DFT results

According to DFT-PBEsol, a kink in the [011]-oriented step on the (100) surface of cubic Cu (space group Fm3̄m, No. 225) (unreconstructed, from the vicinal (11 -2 1) surface with kinks 7.6 Å apart and terraces 9.3 Å wide) has an E_kink(unrelaxed) − E_kink(relaxed) of 16 meV and a total coordination deficit per kink relative to the straight step (r_cut = 3.03 Å) of 1.